Simulation summary

We ran rev-vdW-DF2 on Nb3MoS8 [Pmm2] (+2% uniaxial strain along [001], other dimensions held) and found that its elastic strain energy is 3.899 meV/atom and its σ_uniaxial (tensile > 0) is 3.603 GPa.